Simulation summary

Crystal; Symmetry; Case; Theory; Energy of formation [eV/atom]; experiment
Gd2Be2O5; C2/c; -; PBE; -3.1; -
Ru5IrSi4; P4mm; no spin; PBE; -0.5; -
Nd3Se4; I-43d; -; r2SCAN+rVV10; -2.2; -
NbMnBe; Imma; -; r²SCAN; -0.1; -
CsPaTe3; Pm-3m; -; r2SCAN+rVV10; -1.1; -
Li4HgAs2; P6_3/mmc; -; r²SCAN; -0.6; -
LuIr2; Fd-3m; -; r²SCAN; -0.9; -
TiMn6Sn4As2; P6/mmm; -; r²SCAN; -0.2; -
SrZnAl2Si; I4mm; -; PBE; -0.3; -
K2Tl8Se5; I422; -; r2SCAN+rVV10; -0.6; -
AgCd; I4/mcm; -; r²SCAN; 0.0; AgCd (Pm-3m): formation enthalpy = -10.9 kJ/mol (298 K)
Sr2MnOsO6; C2/m; -; r²SCAN; -2.3; -